Simulation summary

crystal, symmetry, method, result
Hg(HF2)2, "Fddd, no. 70", r2SCAN meta-GGA, m_h* (∥ b) 5.6 mₑ; hole effective mass along the a axis 9.7 mₑ; m_h* (∥ c) 12 mₑ
K2TcN3, Cmcm, r2SCAN meta-GGA, m_h* (∥ b) 5.9 mₑ; m_h* (∥ c) 6.1 mₑ
Ca3Cu3(AsO4)4, "P21/c, no. 14", r2SCAN meta-GGA, m_h* (∥ b) 3.0 mₑ; hole effective mass along the a axis 28 mₑ
CsAsSe3, "P21, no. 4", r2SCAN+rVV10, m_h* at 9° from [101] 1.4 mₑ; m_h* (∥ b) 1.8 mₑ; m_h* at 20° from [10−1] 4.8 mₑ
Sr2GdOsO6, "C2/m, no. 12", r2SCAN meta-GGA, m* of holes at 2° from the normal to (100) 1.9 mₑ; effective hole mass along a direction tilted 2° from the c axis 4.5 mₑ; m_h* (∥ b) 4.5 mₑ
Sr2MgO2Cl2, "I4/mmm, no. 139", r2SCAN meta-GGA, effective mass of holes in the a–b plane 1.2 mₑ
Rb3RhF6, "C2/m, no. 12", r2SCAN meta-GGA, m_h* (∥ b) 44 mₑ
C9H8N2O7S, "P-1, no. 2", r2SCAN+rVV10, m_h* (∥ b) 4.0 mₑ; effective hole mass along a direction tilted 9° from the c axis 24 mₑ